Computed values

[DD-PBE0 on HSE06 geometries] monoclinic indium gallium zinc oxide (InGaZnO4) in P2/m, tin-vacancy pair (Sn_In–V_In), Ga and Zn ordered in rows, charge -1, spin 1/2, on the In site with 6 O at a mean 2.19 Å and the In site with 6 O at a mean 2.19 Å, about C1 symmetry, nucleus: In with 6 O at 2.09 to 2.27 Å, 2.23 Å from the atom with the most spin: quadrupole coupling eQVzz/h of ¹¹⁵In = 158 MHz, net spin on the atom (in its Voronoi cell) = -0.005 electrons
[PBEsol on HSE06 geometries] bixbyite In2O3, oxygen vacancy, charge +1, spin 1/2, about C1 symmetry, nucleus: In with 6 O at 2.13 to 2.22 Å, 6.74 Å from the atom with the most spin (remark: probably depends on the cell's size): quadrupole coupling eQVzz/h of ¹¹⁵In = -115 MHz, net spin on the atom (in its Voronoi cell) = 0.008 electrons